Ba₆FeCoC₈ (P-1, #2) by r²SCAN (remark: doubtful: it includes the strain energy of another functional's geometry) → ΔE_mix vs. C2/m Ba₃CoC₄ and C2/m Ba₃FeC₄ 0.175 meV atom⁻¹